Task: estimate the PBEsol, harmonic, on the crystal relaxed again in that result for zircon-type ScPO4 (remark: without LO-TO splitting).
Answer: highest Γ-point phonon frequency 1060 cm⁻¹